DFT results

According to DFT-HSE06, the Si vacancy near the interface of a SiO2 layer on 4H-SiC(11-20) (interface 2, site 0.7 Å inside 4H-SiC, with 3 C and 1 O nearest neighbours bonded) (remark: one site in one model; a metastable level; the defect moves or rebonds away from this site; includes a wider rearrangement of the stack; its rebonding leaves an atom further out short of a bond; a broken-symmetry spin state; this method missed its lab check; includes rebonding) has a vertical (+1 → 0) level relative to the valence band maximum of 4H-SiC of 3.50 eV, a Franck-Condon relaxation energy in charge state 0 after the vertical transition from +1 of 0.57 eV and a configuration coordinate displacement ΔQ for the +1/0 transition of 21.6 amu^½ Å.